Computed values

Q: What does PBEsol give for the RbGdSe2 (11-20) surface (space group R-3m, No. 166) (8.4 Å film)?
A: The net spin moment is 1.8 Bohr magnetons per atom.